Within DD-PBE0, an O vacancy holding two H in amorphous InGaZnO4 of low density (4.75 g/cm³) (remark: a learned potential made the glass; not checked against measurements) is found to have a standard deviation over sites of the reaction energy per H of filling the vacancy from H2 gas (charge 0 when empty and 0 when filled, Fermi level at the conduction band minimum) of 0.23 eV and a standard deviation over sites of the reaction energy per H of filling the vacancy from H2 gas (charge +2 when empty and 0 when filled, Fermi level at the conduction band minimum) of 0.38 eV.
an O vacancy holding two H in amorphous In-Ga oxide (In:Ga = 3:1) was studied in HISS (remark: a learned potential made the glass; not checked against measurements), where its standard deviation over sites of the reaction energy per H of filling the vacancy from H2 gas (charge 0 when empty and 0 when filled, Fermi level at the conduction band minimum) equals 0.15 eV and its standard deviation over sites of the reaction energy per H of filling the vacancy from H2 gas (charge +2 when empty and 0 when filled, Fermi level at the conduction band minimum) equals 0.36 eV.